{"compound": "O4SrW", "space_group": "C2/c", "system": "cadmium at the tungsten position, 1 of 4 replaced", "method": "PBEsol", "total spin magnetic moment of the cell [μB]": 4, "maximum local spin moment [μB]": 0.712}